When the wurtzite SiGe (10-10) surface in P63mc (H-capped slab of thickness 6.8 Å) is calculated with GGA-PBEsol, the distance between the film's outermost nuclei other than H is 4.446 Å and the shortest distance between two atoms other than H is 2.390 Å.
When the (111) face of cubic diamond (carbon) (H-capped slab of thickness 18.6 Å) is calculated with GGA-PBE, the distance between the film's outermost nuclei other than H is 16.98 Å and the shortest distance between two atoms other than H is 1.538 Å.